First-principles data

[DFT-LDA] HgPbSe2, atomically thin sheet, -0.75% biaxial strain in its plane (remark: doubtful): electron affinity χ = 5.17 eV
[PBE+D4] ordered InTe0.25Se0.5S0.25, atomically thin sheet (remark: doubtful): electron affinity χ = 4.23 eV
[RPBE] Pt3SnS2Se6, atomically thin sheet, +1.6% uniaxial strain along a shortest lattice vector, other dimensions held: electron affinity χ = 4.36 eV
[HSE] Sn3GeS8, sheet, +3% uniaxial strain along a shortest lattice vector, other dimensions held: electron affinity χ = 5.33 eV
[GGA-PBE] Sb2Te3, atomically thin sheet, +1.6% uniaxial strain along a shortest lattice vector, other dimensions held: electron affinity χ = 4.48 eV
[HSE06@PBE] GeBi2Te4, atomically thin sheet, +1% biaxial strain in its plane: electron affinity χ = 4.12 eV
[GGA-PBEsol] BP, sheet: electron affinity χ = 4.29 eV
[r²SCAN] PbSnCl4, sheet, +2% uniaxial strain along a shortest lattice vector: electron affinity χ = 4.26 eV
[GGA-PBEsol] SnS, atomically thin sheet: electron affinity χ = 3.21 eV
[r²SCAN] ordered Hf0.6Zr0.4S2, atomically thin sheet, +1% uniaxial strain along a shortest lattice vector: electron affinity χ = 5.15 eV
[WC] GaTe, sheet, +6% biaxial strain in its plane: electron affinity χ = 4.54 eV
[DFT-LDA] AlBCO, atomically thin sheet (remark: doubtful): electron affinity χ = 3.47 eV
[r²SCAN] ordered HfTe0.5Se0.5S, atomically thin sheet, +0.5% biaxial strain in its plane: electron affinity χ = 4.90 eV
[HSE] ordered HfS1.25Se0.75, atomically thin sheet: electron affinity χ = 4.87 eV
[GGA-PBE] GeSc2SeTe3, sheet, -0.5% biaxial strain in its plane (remark: doubtful): electron affinity χ = 4.61 eV
[RPBE] GeSe, sheet, -1.5% biaxial strain in its plane: electron affinity χ = 3.11 eV